First-principles data

HSE06 gives vacancy-ordered double perovskite Cs2TeBr6 in Fm-3m (+1.5% uniaxial strain along [001]) (remark: doubtful) a reciprocal of the direction-averaged inverse hole effective mass of 1.776 m_e.

PBEsol gives CsKTeSe in P3m1 (+2.4% uniaxial strain along [11-20], other dimensions held) a reciprocal of the direction-averaged inverse hole effective mass of 1.499 m_e, a strain energy E_s of 1.433 meV per atom and a uniaxial normal stress (compression negative) of 0.583 GPa.

AM05 predicts that Zn3Cd2Mg2S7 in #8 has a reciprocal of the direction-averaged inverse hole effective mass of 0.485 m_e.

r2SCAN+D3(BJ) predicts that C10H18Br2N4S2Sn in P-1 (+2.4% uniaxial strain along [010], other dimensions held) (remark: doubtful: the cells may differ in a second way, such as a distortion that only some of them made, so their differences needn't come from the stated change) has a reciprocal of the direction-averaged inverse hole effective mass of 3.748 m_e and a strain energy E_s of -0.392 meV per atom.

PBEsol gives ZnCdMg2S4 in #156 (-1.2% equibiaxial strain in (0001)) a reciprocal of the direction-averaged inverse hole effective mass of 0.613 m_e, a strain energy E_s of 2.327 meV per atom and a direction-averaged in-plane stress σ_ip (positive for tension) of -1.304 GPa.

LDA predicts that Li5HF4 in #166 (+4.5% equibiaxial strain in (0001)) has a reciprocal of the direction-averaged inverse hole effective mass of 1.579 m_e, a strain energy E_s of 15.22 meV per atom and a direction-averaged in-plane stress σ_ip (positive for tension) of 6.544 GPa.

WC gives γ-magnesium dihydride a reciprocal of the direction-averaged inverse hole effective mass of 1.099 m_e.

PBEsol predicts that PbBa3O5 in #215 (remark: doubtful) has a reciprocal of the direction-averaged inverse hole effective mass of 1.117 m_e.

rVV10 gives C6H16O4P2 in #2 (at p = 8 GPa) (remark: doubtful) a reciprocal of the direction-averaged inverse hole effective mass of 1.446 m_e.

r2SCAN gives C6H8O4 in P1 (at 1 GPa) a reciprocal of the direction-averaged inverse hole effective mass of 4.304 m_e.

TASK predicts that 8H-SiC in P63mc (-2.4% biaxial strain in the (11-20) plane) has a reciprocal of the direction-averaged inverse hole effective mass of 0.538 m_e. Experiment gives unstrained SiC (α, P63mc) a hole mass of 1 m_e (weighted average).

MS-PBEl predicts that AgNaI6 in #2 (remark: doubtful) has a reciprocal of the direction-averaged inverse hole effective mass of 1.015 m_e.

PBEsol gives y-YPS ((010)-plane biaxial strain: +1%, cell clamped out of plane) (remark: doubtful) a reciprocal of the direction-averaged inverse hole effective mass of 4.652 m_e.

TASK predicts that MgRbCsI4 in #63 (remark: doubtful) has a reciprocal of the direction-averaged inverse hole effective mass of 2.007 m_e.

r2SCAN predicts that BiScPb2O6 in #225 (using the Pb2ScNbO6 cell parameters) (remark: doubtful) has a reciprocal of the direction-averaged inverse hole effective mass of 0.888 m_e.

BLYP gives SnCaBaAs2 in #36 a reciprocal of the direction-averaged inverse hole effective mass of 0.292 m_e.

r2SCAN-L gives disodium hexachloropalladate in #148 (remark: doubtful) a reciprocal of the direction-averaged inverse hole effective mass of 1.587 m_e.

r2SCAN+D3(BJ) gives C30H18 in #15 (at p = 2 GPa) a reciprocal of the direction-averaged inverse hole effective mass of 1.224 m_e.

rev-vdW-DF2 predicts that alpha-stannous selenide has a reciprocal of the direction-averaged inverse hole effective mass of 0.266 m_e. In experiments on SnSe (Pnma), the hole mass is 0.15 m_e (orthorhombic, distorted NaCl).

HLE17 predicts that rhombohedral S in R-3 (remark: doubtful) has a reciprocal of the direction-averaged inverse hole effective mass of 4.072 m_e.

r2SCAN+D3(BJ) gives tungsten sulfide tetrabromide in #2 (using the WSCl4 cell parameters) (remark: doubtful) a reciprocal of the direction-averaged inverse hole effective mass of 1.232 m_e.

rVV10 predicts that C12H10P2Te2 in #1 (at p = 6 GPa) (remark: doubtful: the gap is so narrow that the bands may be inverted) has a reciprocal of the direction-averaged inverse hole effective mass of 0.467 m_e.

PBEsol predicts that BiCu2LaO2Se2 in #99 (remark: doubtful: the gap is so narrow that the bands may be inverted) has a reciprocal of the direction-averaged inverse hole effective mass of 0.972 m_e.

LDA predicts that BrI in #63 (-2% equibiaxial strain in (001)) (remark: doubtful) has a reciprocal of the direction-averaged inverse hole effective mass of 1.628 m_e.